Calculated properties

In the lab, CdTe (F-43m) shows a band gap of 1.45 eV (bulk). When rock-salt cadmium telluride is calculated with HSEsol, the calculated band gap is 0.00 eV.